Computed values

According to r2SCAN, tetragonal Pb4CdS4Te (I4/m) (uniaxial strain ε = +0.5% along [100]) has a total energy per atom referenced to zero strain of 0.121 meV atom⁻¹ and a stress along the uniaxial loading direction (positive for tension) of 0.342 GPa.